Simulation summary

AlN, (H_i + Hf_Al) complex, charge +1, spin 1/2, about Cs symmetry, nucleus: N with 4 Al at 1.89 to 1.90 Å, 2.29 Å from the atom with the most spin; HSE06 (remark: this charge is never the stable one); PAW-sphere p spin population of the atom: 0.045 electrons
monoclinic Ga2O3, (Be_Ga + Al_Ga) complex, charge +1, spin 1, on the Ga site with 4 O at a mean 1.84 Å and the Ga site with 6 O at a mean 2.00 Å, about C1 symmetry, nucleus: O with 1 Be at 1.73 Å and 2 Ga at 1.93 to 2.13 Å, 2.67 Å from the atom with the most spin; HSE06; PAW-sphere p spin population of the atom: 0.618 electrons
GaN, (Mn_Ga + B_Ga) complex, charge +2, spin 1, about Cs symmetry, nucleus: N with 1 Mn at 1.69 Å and 2 Ga at 2.00 Å, 1.69 Å from the atom with the most spin; HSE06; PAW-sphere p spin population of the atom: -0.078 electrons
α-quartz SiO2 in P3221, interstitial K, charge 0, spin 1/2, about C1 symmetry, nucleus: O with 2 Si at 1.60 to 1.61 Å, 3.59 Å from the atom with the most spin, mean of 2 alike; HSE06 (remark: this charge is never the stable one); PAW-sphere p spin population of the atom: 0.004 electrons
θ-Al2O3 in C2/m, interstitial H next to interstitial H, charge -1, spin 1/2, about C1 symmetry, nucleus: O with 1 H at 1.50 Å and 3 Al at 1.84 to 1.92 Å, 1.5 Å from the atom with the most spin; HSE06 (remark: this charge is never the stable one); PAW-sphere p spin population of the atom: 0.179 electrons
ordered Hf0.5Zr0.5O2 in Pc, monoclinic, (N_O + N_O) complex, polar orthorhombic phase, Hf and Zr in alternate (001) planes, charge -1, spin 1/2, on the O site with 2 Hf and 1 Zr at a mean 2.11 Å and the O site with 2 Hf and 2 Zr at a mean 2.19 Å, about C1 symmetry, nucleus: N with 2 Zr at 2.09 to 2.20 Å and 2 Hf at 2.11 to 2.18 Å, part of the defect, 2.84 Å from the atom with the most spin; HSE06 (remark: this charge is never the stable one); PAW-sphere p spin population of the atom: 0.045 electrons
wurtzite ZnO in P63mc, Ag on Zn's site next to N on O's site, charge -1, spin 1/2, about C3v symmetry, nucleus: O with 3 Zn at 1.92 to 1.93 Å and 1 Ag at 2.25 Å, 3.59 Å from the atom with the most spin, mean of 3 alike; HSE06; PAW-sphere p spin population of the atom: 0.024 electrons
hafnon (HfSiO4), (La_Hf + F_O) complex, charge -1, spin 1/2, about Cs symmetry, nucleus: O with 1 Si at 1.64 Å and 2 Hf at 2.08 to 2.18 Å, 1.64 Å from the atom with the most spin; HSE06 (remark: this charge is never the stable one); PAW-sphere p spin population of the atom: 0.042 electrons
monoclinic ZrO2, point defect Ru_Zr, charge -3, spin 1/2, about C1 symmetry, nucleus: O with 3 Zr at 2.07 to 2.16 Å, 2.99 Å from the atom with the most spin; HSE06 (remark: this charge is never the stable one); PAW-sphere p spin population of the atom: 0.015 electrons
quartz-type GeO2, (H_i + Hf_Ge) complex, charge 0, spin 1/2, about C1 symmetry, nucleus: O with 1 H at 0.98 Å, 1 Hf at 2.02 Å and 1 Ge at 2.18 Å, 2.18 Å from the atom with the most spin; HSE06 (remark: this charge is never the stable one); PAW-sphere p spin population of the atom: 0.122 electrons
monoclinic HfO2 in P21/c, monoclinic, point defect Os_Hf, charge 0, spin 1, about C1 symmetry, nucleus: O with 1 Os at 2.01 Å and 2 Hf at 2.11 to 2.16 Å, 2.01 Å from the atom with the most spin; HSE06; PAW-sphere p spin population of the atom: 0.053 electrons
BN in F-43m, cubic, (C_N + C_N) complex, charge -1, spin 1/2, about C2v symmetry, nucleus: N with 4 B at 1.55 to 1.58 Å, 2.56 Å from the atom with the most spin, mean of 4 alike; HSE06; PAW-sphere p spin population of the atom: 0.009 electrons
β-Si3N4 in P63/m, hexagonal, point defect Re_Si, charge +1, spin 1, about Cs symmetry, nucleus: N with 2 Si at 1.73 to 1.74 Å and 1 Re at 1.90 Å, 1.9 Å from the atom with the most spin, mean of 2 alike; HSE06; PAW-sphere p spin population of the atom: 0.069 electrons
cubic Y2O3 in Ia-3, Zn on Y's site, charge +2, spin 3/2, on the Y site with 6 O at a mean 2.28 Å, about C3 symmetry, nucleus: O with 4 Y at 2.24 to 2.35 Å, 2.73 Å from the atom with the most spin, mean of 3 alike; HSE06 (remark: a lower, rearranged state exists; the ground state is unsure); PAW-sphere p spin population of the atom: 0.071 electrons